Calculated properties

NiAs-type manganese monoantimonide(20-21) surface | r2SCAN | work function 4.36 eV
CaLa2SnN (P4/mmm), (101) surface | r2SCAN | work function 2.38 eV
Rh$_{3}$Mg$_{2}$Si(21-31) surface (R-3m, rhombohedral) | r2SCAN | work function 3.89 eV
Pb$_{8}$Te(301) surface (I4/mmm, tetragonal) | r2SCAN | work function 3.86 eV
Ir$_{7}$Dy$_{3}$B$_{2}$(10-17) surface (R-3m, rhombohedral) | r2SCAN | work function 4.24 eV
Ta$_{3}$HfN$_{6}$(10-2) surface (P2$_{1}$/m, monoclinic) | r2SCAN | work function 3.64 eV
Sn$_{4}$Fe$_{3}$(112) surface (C2/m, monoclinic) | r2SCAN | work function 4.32 eV
Ti$_{3}$Zr(0001) surface (P6$_{3}$/mmc, hexagonal) | r2SCAN | work function 4.34 eV
Zn$_{4}$NiZr(041) surface (Cmcm, orthorhombic), spin-unpolarized | r2SCAN | work function 4.32 eV
orthorhombic Fe3B (Pnma), (121) surface | r2SCAN | work function 4.53 eV
CoScGe$_{3}$(131) surface (Cmmm, orthorhombic), spin-unpolarized | r2SCAN | work function 4.25 eV
ReZnSr$_{2}$O$_{6}$(112) surface (I4/m, tetragonal) | r2SCAN | work function 3.92 eV